harmonic transition-state theory on optB88-vdW//rev-vdW-DF2 predicts that the reaction CH2NH* → CHNH* + H* on Ru(10-15) (remark: the same calculation in rev-vdW-DF2 missed its lab check on barriers) has a log10 k$_f$(200 °C) in s⁻¹ of 8.7, a log10 k$_f$(300 °C) in s⁻¹ of 9.3, a log10 k$_f$(400 °C) in s⁻¹ of 9.8, a 300 °C reverse rate constant per site at unit coverages, log10(k/s⁻¹) of 5.6 and a log10 of the fraction of gas-phase collisions with the surface that lead to reaction at 300 °C of 0.0.
ωB97M-V//ωB97X-D3(BJ) gives the gas-phase dissociation GeCl3(NMe2)⁻ → GeCl3⁻ + NMe2 (remark: not checked against measurements) a dissociation energy (T = 0 K) of 0.57 eV.
RPBE predicts that Ge (Fd-3m) (in shear on (111) along [1-10], other stresses relaxed) (remark: not checked against measurements) has an engineering shear strain at peak shear stress of 24.5 %.
RPBE on rescaled r2SCAN geometries gives a free-standing wire, 0.79 nm across and running along [110], of Mo (Im$\bar{3}$m) (14 atoms per repeat) (remark: this method missed its lab check on elements' work functions) a workfunction ϕ of 3.61 eV.
PBE0-D3(BJ)//ωB97X-D3(BJ) gives the gas-phase dissociative ionization e⁻ + SiH(NEt2) → Si(NEt2)⁺ + H + 2 e⁻ (remark: not checked against measurements) a thermochemical onset at 0 K of 9.18 eV.
r2SCAN + Boltzmann transport gives beta-MgPd$_3$ (Pm$\bar{3}$m) (remark: this method missed its lab check) an EMFP at 295 K (ρλ product / phonon-limited resistivity) of 9.90 nm and a λ$_e$ (current-weighted, T = 295 K) of 14.5 nm.
B2GP-PLYP-D3(BJ)//ωB97X-D3(BJ) predicts that gas-phase F⁺ formation via e⁻ + GaF → Ga + F⁺ + 2e⁻ (remark: not checked against measurements) has a thermochemical onset at 0 K of 23.35 eV.
ωB97X-D3(BJ) gives the TS of the silylation Al(CH$_3$)$_2$Cl(g) + SiH$_2$Cl$_2$(g) → Al(SiHCl$_2$)(CH$_3$)$_2$(g) + HCl(g) (singlet path) a length of the forming H–Cl bond of 1.42 Å and a H–Cl Mayer bond order (forming bond) of 0.62.
r2SCAN predicts that near-interface oxygen vacancy in a-HfO$_2$/a-SiO$_2$ (2.0 Å into the amorphous HfO2 from interface 1, total charge 0, reaction: among the atoms of the O vacancy + H2, a step that breaks Hf-H, Hf-O, Hf-H, Hf-O, Hf-O and Hf-H and forms Hf-O, Hf-H, Hf-O, Hf-O, Hf-O, Hf-O, Hf-H, Hf-H and O-Si) (remark: one path at one site in one model; a more direct path may be much lower; may include a change elsewhere in the stack; the start was held apart, and is no minimum; a doubtful saddle; no saddle lies above both ends; the start differs between HSE06 and r2SCAN; not checked against measurements) has an E$_a$ (forward) of 0.00 eV.
CCSD(T)//PBE0-D3(BJ) gives the gas-phase reaction Ti(NEtMe)(OMe)3 → TiH(OMe)3 + MeN=CHMe (remark: not checked against measurements) a ΔH(298 K) of reaction of 170.9 kJ mol⁻¹.
RPBE on rescaled r2SCAN geometries gives a free-standing 0.71 nm thick (100) film of CoSi2 (Fm-3m) (5 atomic layers, both faces Si-terminated, with 7.1 N atoms/nm² adsorbed in an ordered layer on the top face) a DOS at E$_F$ per conductor atom of 0.404 states/(eV atom).
ωB97M-V//ωB97X-D3(BJ) gives gaseous C4HF6 (SMILES F[C]1C(F)C(F)(F)C1(F)F) (remark: not checked against measurements) an adiabatic ionisation potential (AIP) of 9.44 eV.
HSE06 on r2SCAN geometries gives a Ga atom (bonded to 5 O; 3.75 Å from the defect) at interstitial H (charge -1; as H on metal; nearest metals Zn at 1.7 Å, Zn at 1.8 Å, Zn at 3.5 Å, Ga at 3.6 Å and In at 3.7 Å) in low-density a-InGaZnO$_4$ model with ρ = 5.24 g·cm⁻³ (remark: such values missed their lab check; a learned potential made the glass; usually not the lowest form at this charge; includes a lasting rearrangement of the glass) a ⁷¹Ga NMR quadrupolar coupling parameter C_Q of -5.5 MHz.
PBEsol ΔSCF on r2SCAN+rVV10 geometries predicts that a surface Ru atom (bonded to 6 Al and 4 Ru, and to Cl and Mo of the adsorbate; 0.3 Å above the adsorbate-free surface's top heavy atom) beside intact adsorbed MoO2Cl2 on bare RuAl (110) substrate (coverage 1.00 per nm²) (remark: its lab check passed, but had no case like this; partly dissociated, with a bond stretched by over 18%; at best metastable, as a reacted form is lower) has a Ru 3d5/2 binding energy shift relative to the substrate peak of 0.49 eV.
r2SCAN+rVV10 predicts that pseudomorphic Ta on the bare W-face of WC(0001) (3 monolayers) has a vacuum level relative to the Fermi level of 5.09 eV, a shortest interfacial bond length to substrate W of 2.80 Å, a q$_{Bader}$ per atom (first layer) of 0.18 e, a magnitude of the Hirshfeld spin population N↑ − N↓ per atom in the top layer of 0.00 Bohr magnetons and a surface-layer d-band centre with respect to the Fermi level of 1.22 eV.
r2SCAN predicts that polar orthorhombic (Pca21) ZrO$_2$ with Y on 12.5% of the cation sites and Nb on 12.5% of the cation sites (stress-free, one quasi-random Zr24Y4Nb4O64 cell, single domain, axis 1 the long one and 3 along the polarization as counted from fluorite) (remark: not checked against measurements) has an elastic constant C$_{44}$ of 78 GPa, an elastic constant C$_{55}$ of 68 GPa and an elastic constant C$_{66}$ of 107 GPa.